Calculated properties

crystal & space group & method & result & experiment \\
\hline
monoclinic RhMn$_{4}$S$_{8}$ & C2/m, No. 12 & r2SCAN meta-GGA & ħω_p 0.49 eV; root mean square (RMS) electron velocity on the Fermi surface 1.42 ×10⁵ m/s; figure of merit ρ$_{0λ}$ 305 ×10⁻¹⁶ Ω m²; lowest Drude plasma frequency 0.41 eV; max. plasma freq. 0.57 eV; ρλ along the most favorable axis 234 ×10⁻¹⁶ Ω m² & - \\
hexagonal Al$_{3}$PdCa$_{3}$Ge$_{2}$ & P-62m, No. 189 & r2SCAN meta-GGA & ħω_p 3.36 eV; root mean square (RMS) electron velocity on the Fermi surface 5.11 ×10⁵ m/s; figure of merit ρ$_{0λ}$ 25.4 ×10⁻¹⁶ Ω m²; lowest Drude plasma frequency 2.87 eV; max. plasma freq. 3.57 eV; ρλ along the most favorable axis 23.7 ×10⁻¹⁶ Ω m² & - \\
ZrAgB & R3m & r2SCAN meta-GGA & ħω_p 2.38 eV; root mean square (RMS) electron velocity on the Fermi surface 3.03 ×10⁵ m/s; figure of merit ρ$_{0λ}$ 29.3 ×10⁻¹⁶ Ω m²; lowest Drude plasma frequency 1.51 eV; max. plasma freq. 2.71 eV; ρλ along the most favorable axis 23.3 ×10⁻¹⁶ Ω m² & - \\
hexagonal WTaSe$_{4}$ & P-6m2, No. 187 & r²SCAN+rVV10 & ħω_p 1.73 eV; root mean square (RMS) electron velocity on the Fermi surface 3.17 ×10⁵ m/s; figure of merit ρ$_{0λ}$ 53.1 ×10⁻¹⁶ Ω m²; lowest Drude plasma frequency 0.64 eV; max. plasma freq. 2.07 eV; ρλ along the most favorable axis 37.3 ×10⁻¹⁶ Ω m² & - \\
LaY2Mg3RhIr2 & Amm2 & r2SCAN meta-GGA & ħω_p 3.10 eV; root mean square (RMS) electron velocity on the Fermi surface 3.86 ×10⁵ m/s; figure of merit ρ$_{0λ}$ 21.7 ×10⁻¹⁶ Ω m²; lowest Drude plasma frequency 2.90 eV; max. plasma freq. 3.39 eV; ρλ along the most favorable axis 18.7 ×10⁻¹⁶ Ω m² & - \\
orthorhombic MoW$_{5}$ & Cmmm, No. 65 & r2SCAN meta-GGA & ħω_p 7.14 eV; root mean square (RMS) electron velocity on the Fermi surface 8.80 ×10⁵ m/s; figure of merit ρ$_{0λ}$ 9.07 ×10⁻¹⁶ Ω m²; lowest Drude plasma frequency 6.99 eV; max. plasma freq. 7.22 eV; ρλ along the most favorable axis 8.75 ×10⁻¹⁶ Ω m² & - \\
monoclinic Ag$_{2}$YTe$_{3}$ & C2/m, No. 12 & r²SCAN+rVV10 & ħω_p 2.19 eV; root mean square (RMS) electron velocity on the Fermi surface 3.48 ×10⁵ m/s; figure of merit ρ$_{0λ}$ 37.1 ×10⁻¹⁶ Ω m²; lowest Drude plasma frequency 1.50 eV; max. plasma freq. 3.01 eV; ρλ along the most favorable axis 19.4 ×10⁻¹⁶ Ω m² & - \\
tetragonal Ni$_{12}$Mn$_{3}$Sb & P4/mmm, No. 123 & r2SCAN meta-GGA & ħω_p 4.30 eV; root mean square (RMS) electron velocity on the Fermi surface 4.00 ×10⁵ m/s; figure of merit ρ$_{0λ}$ 13.1 ×10⁻¹⁶ Ω m²; lowest Drude plasma frequency 3.95 eV; max. plasma freq. 4.47 eV; ρλ along the most favorable axis 11.5 ×10⁻¹⁶ Ω m² & - \\
C40 TiSi2 & P6222 & r2SCAN meta-GGA & ħω_p 5.02 eV; root mean square (RMS) electron velocity on the Fermi surface 5.84 ×10⁵ m/s; figure of merit ρ$_{0λ}$ 11.9 ×10⁻¹⁶ Ω m²; lowest Drude plasma frequency 4.38 eV; max. plasma freq. 5.31 eV; ρλ along the most favorable axis 10.5 ×10⁻¹⁶ Ω m² & TiSi2 (Fddd): plasma energy = 4.2 eV (optical) \\
monoclinic Hf$_{2}$InTe$_{4}$ & P2/m, No. 10 & r²SCAN+rVV10 & ħω_p 2.77 eV; root mean square (RMS) electron velocity on the Fermi surface 5.05 ×10⁵ m/s; figure of merit ρ$_{0λ}$ 33.1 ×10⁻¹⁶ Ω m²; lowest Drude plasma frequency 0.97 eV; max. plasma freq. 3.37 eV; ρλ along the most favorable axis 21.8 ×10⁻¹⁶ Ω m² & - \\
cubic Sc$_{6}$MgTe$_{8}$ & Fm-3m, No. 225 & r²SCAN+rVV10 & ħω_p 3.46 eV; root mean square (RMS) electron velocity on the Fermi surface 5.54 ×10⁵ m/s; figure of merit ρ$_{0λ}$ 23.7 ×10⁻¹⁶ Ω m² & - \\
orthorhombic Au$_{6}$Cu$_{5}$Pt & Immm, No. 71 & r2SCAN meta-GGA & ħω_p 6.91 eV; root mean square (RMS) electron velocity on the Fermi surface 9.81 ×10⁵ m/s; figure of merit ρ$_{0λ}$ 10.5 ×10⁻¹⁶ Ω m²; lowest Drude plasma frequency 6.75 eV; max. plasma freq. 7.08 eV; ρλ along the most favorable axis 10.0 ×10⁻¹⁶ Ω m² & - \\